Computed values

strontium superoxide (#15) by LAK => R(589 nm) 88.19 %, refractive index at a wavelength of 589 nm 0.040, k (589 nm) 0.516, refractive index at a wavelength of 193 nm 1.583, k (193 nm) 0.272
In3GaAs3Sb (P4/mmm) by r²SCAN+rVV10 => R(589 nm) 62.90 %, refractive index at a wavelength of 589 nm 4.602, k (589 nm) 4.270, refractive index at a wavelength of 193 nm 1.160, k (193 nm) 1.877
Mg2Ga2O5 (#194) by TASK => R(589 nm) 6.857 %, refractive index at a wavelength of 589 nm 1.710, k (589 nm) 0.000, refractive index at a wavelength of 193 nm 1.863, k (193 nm) 0.279
Ag2HgPbS2Te2 (#39) by MS0 => R(589 nm) 29.20 %, k (589 nm) 1.173, refractive index at a wavelength of 193 nm 1.649, k (193 nm) 1.758
Lu3ScSb4 (#221), under uniaxial strain of +3% in the [111] direction by DFT-PBEsol => R(589 nm) 44.84 %, refractive index at a wavelength of 589 nm 3.614, k (589 nm) 2.218, refractive index at a wavelength of 193 nm 1.475, k (193 nm) 2.098
Ni3AlSi2 (#123), external pressure of 2.5 GPa by rSCAN => R(589 nm) 55.01 %, refractive index at a wavelength of 589 nm 2.849, k (589 nm) 3.242, refractive index at a wavelength of 193 nm 2.971, k (193 nm) 2.705
TiNb3Se8 (#164), lattice fixed to that of TiNb3S8 by rev-vdW-DF2 => R(589 nm) 33.68 %, refractive index at a wavelength of 589 nm 2.598, k (589 nm) 1.650, refractive index at a wavelength of 193 nm 1.625, k (193 nm) 2.053
bcc columbium, +0.8% equibiaxial strain in (110) by rev-vdW-DF2 => R(589 nm) 56.26 %, refractive index at a wavelength of 589 nm 3.280, k (589 nm) 3.417, refractive index at a wavelength of 193 nm 0.693, k (193 nm) 2.733 [observed: unstrained Nb (Im-3m): refractive index = 2.83 (at 632.8 nm)]
Mn3B (#62), lattice fixed to that of Mn3C by DFT-r2SCAN => R(589 nm) 65.08 %, refractive index at a wavelength of 589 nm 4.067, k (589 nm) 4.573, refractive index at a wavelength of 193 nm 1.186, k (193 nm) 2.386
TiSn3SSe7 (#6), -2.4% equibiaxial strain in (001) by rev-vdW-DF2 => R(589 nm) 36.09 %, refractive index at a wavelength of 589 nm 3.512, k (589 nm) 1.274, refractive index at a wavelength of 193 nm 1.196, k (193 nm) 2.386
Pd3Sn (P63/mmc), on the lattice of Ag3Sn by DFT-PBEsol => R(589 nm) 63.36 %, refractive index at a wavelength of 589 nm 2.145, k (589 nm) 3.677, refractive index at a wavelength of 193 nm 1.119, k (193 nm) 1.641
tantalum disulphide (#166), external pressure of 4 GPa by DFT (LDA) => R(589 nm) 35.33 %, refractive index at a wavelength of 589 nm 1.592, k (589 nm) 1.768, refractive index at a wavelength of 193 nm 2.509, k (193 nm) 2.346